DFT results

## ZnTiN2 in I-42d, carriers: electrons
HSE06 results
minimum direct CB1–CB2 splitting near the CBM (HSE06, up to 5 eV): 1.39 eV